First-principles data

| compound | symmetry | system | method | remark | substitution energy [eV] |
|---|---|---|---|---|---|
| Na4PBr | R-3m, rhombohedral | Te_{Br}, 1 in 4 | PET-OMat-S (machine-learned potential) | - | 0.88 |
| W4MoN5 | P-6m2 | O substituting for N (site 1 of 3), 1 in 20 | DFT (PBEsol) | doubtful | 0.05 |
| sulphur | P3221, trigonal | Sb_{S}, 1 in 27 | PBE+D3(BJ) | doubtful: it includes the strain energy of another functional's geometry | 0.74 |
| SrPt2 | Fd-3m | Y substituting for Sr, 1 in 8 | SCAN | doubtful: it includes the strain energy of another functional's geometry | -0.83 |
| Sn2S2SeTe | P3m1, trigonal | Sb_{Te}, 1 in 4 | DFT-LDA | doubtful: it includes the strain energy of another functional's geometry | 0.15 |
| GeSiCSn | R3m, rhombohedral | N_{C}, 1 in 7 | PET-OMAD-S (machine-learned potential) | - | -0.89 |
| Li2GaAlO4 | C2/m, monoclinic | Si_{Ga}, 1 in 4 | DFT (PBEsol) | - | 0.78 |
| MnAl12 | Im-3, cubic | Ge_{Al}, 1 in 24 | TPSS | doubtful: it includes the strain energy of another functional's geometry | 0.23 |
| 6H-silicon carbide | P63mc, hexagonal | B_{C} (site 1 of 3), 1 in 24 | PW91 | doubtful: it includes the strain energy of another functional's geometry | 2.08 |
| AuCdSn2 | P-3m1, trigonal | Mg_{Cd}, 1 in 9 | DFT (PBEsol) | - | -0.57 |
| GeSi6 | Cm | As substituting for Ge (site 2 of 2), 1 in 6 | DFT (PBEsol) | doubtful: it includes the strain energy of another functional's geometry | 0.63 |
| Bi3AlO6 | R3 | Sn substituting for Bi (site 3 of 3), 1 in 9 | PET-OMat-S (machine-learned potential) | - | -0.14 |
| germanium(IV) nitride | I-43d, cubic | C_{N}, 1 in 16 | PBE+D3(BJ) | doubtful: it includes the strain energy of another functional's geometry | 2.17 |
| NaNbWO6 | R3, rhombohedral | vanadium at the W position, 1 in 4 | DFT (PBE) | - | 1.82 |
| InGa2As3 | Imm2, orthorhombic | Ge_{As} (next to 3 Ga and 1 In), 1 in 15 | PBEsol+D3(BJ) | doubtful: it includes the strain energy of another functional's geometry | 1.09 |
| θ-tantalum mononitride | P-6m2, hexagonal | Sb_{Ta}, 1 in 18 | DFT (PBEsol) | doubtful | 5.52 |
| Al3NPAs | P3m1, trigonal | Te_{P}, 1 in 4 | DFT (PBEsol) | - | 1.42 |
| Cd3S2Se | P3m1, trigonal | Al_{Cd} (site 5 of 6), 1 in 18 | DFT (PBE) | - | 0.17 |
| GeSi5 | P-1, triclinic | Sb_{Ge}, 1 in 4 | DFT (PBEsol) | doubtful | 0.78 |
| Si4C3Ge | P-4m2, tetragonal | P_{C} (site 2 of 2), 1 in 12 | PET-OMAD-S (machine-learned potential) | - | 1.40 |
| SiGe | P1, triclinic | In_{Si} (site 6 of 6), 1 in 24 | DFT (PBE) | doubtful | 0.90 |
| WHfS2Te2 | P-6m2, hexagonal | P_{Te}, 1 in 8 | PET-MAD-S 1.6 (machine-learned potential) | doubtful: it includes the strain energy of another functional's geometry | 0.11 |
| Fe9Co7 | Pm-3m, cubic | Zn_{Fe} (next to 8 Fe), 1 in 18 | DFT (PBEsol) | - | 0.40 |
| W2Mo2SeTe7 | P3m1, trigonal | In_{Mo} (site 2 of 2), 1 in 6 | rev-vdW-DF2 | - | 3.06 |